Computed values

| Compound | Space group | Case | Method | Remark | Result |
|---|---|---|---|---|---|
| Ta2NbW5 | Fmmm, No. 69 | - | WC | - | density of states within about 0.4 eV of the Fermi energy 0.534 states/eV per atom |
| AsS2 | Pa-3, No. 205 | - | DFT (LDA) | - | density of states within about 0.4 eV of the Fermi energy 0.656 states/eV per atom; structural energy difference relative to the C2/m form 237.0 meV atom⁻¹ |
| TiWRu3Co2Ni | I212121 | at 2 GPa | BEEF-vdW | - | density of states within about 0.4 eV of the Fermi energy 1.050 states/eV per atom |
| HfCo2Sn | P4/mmm, No. 123 | - | DFT (r2SCAN) | - | density of states within about 0.4 eV of the Fermi energy 0.249 states/eV per atom; spin polarization P close to the Fermi level 50.21 %; largest local magnetic moment (spin contribution) 1.237 μ_B |
| Hf7Co6 | R-3m, No. 166 | lattice fixed to that of Nb7Co6 | hybrid DFT (HSE06) | - | density of states within about 0.4 eV of the Fermi energy 0.498 states/eV per atom |
| Ru4Cu5Al3 | P3m1, No. 156 | - | SOGGA | - | density of states within about 0.4 eV of the Fermi energy 0.671 states/eV per atom |
| Nb2MoWO10 | P-4m2, No. 115 | - | mBEEF | - | density of states within about 0.4 eV of the Fermi energy 0.300 states/eV per atom |
| Pt3PdTe8 | R-3m, No. 166 | lattice fixed to that of Pt3PdSe8 | HSE06+D3(BJ) | - | density of states within about 0.4 eV of the Fermi energy 0.367 states/eV per atom |
| Mg2GdAg | I4/mmm, No. 139 | - | LDA (VWN) | - | density of states within about 0.4 eV of the Fermi energy 1.332 states/eV per atom; largest local magnetic moment (spin contribution) 7.063 μ_B |
| Fe3PtPdNi7 | Pmmm, No. 47 | - | DFT-PBEsol | - | density of states within about 0.4 eV of the Fermi energy 0.959 states/eV per atom; spin polarization P close to the Fermi level -60.75 %; largest local magnetic moment (spin contribution) 2.932 μ_B |
| LuAu3As2 | C2/m, No. 12 | - | DFT (r2SCAN) | doubtful: it relaxed to a cell whose proportions differ from the given one's by over 8% | density of states within about 0.4 eV of the Fermi energy 0.244 states/eV per atom |
| Hf6MoCo5 | Immm | - | DFT (r2SCAN) | - | density of states within about 0.4 eV of the Fermi energy 0.486 states/eV per atom; spin polarization P close to the Fermi level 47.20 %; largest local magnetic moment (spin contribution) 1.326 μ_B |
| CoCu4Al7 | Cmm2 | at 8 GPa | DFT (r2SCAN) | - | density of states within about 0.4 eV of the Fermi energy 0.355 states/eV per atom |
| FeNi9Cu2 | P4/mmm | -1.2% uniaxial strain along [001] | DFT-PBEsol | - | density of states within about 0.4 eV of the Fermi energy 1.177 states/eV per atom; spin polarization P close to the Fermi level -49.45 %; largest local magnetic moment (spin contribution) 2.713 μ_B; total energy per atom referenced to zero strain 0.705 meV atom⁻¹; stress along the uniaxial loading direction (positive for tension) -1.786 GPa |
| WMo2TiSe8 | P3m1 | +1.2% uniaxial strain along [11-20] | optB86b-vdW | - | density of states within about 0.4 eV of the Fermi energy 0.180 states/eV per atom |
| UWB4 | Cmmm, No. 65 | +3% biaxial strain parallel to (001), zero out-of-plane strain | BLYP | - | density of states within about 0.4 eV of the Fermi energy 0.907 states/eV per atom; spin polarization P close to the Fermi level 28.71 % |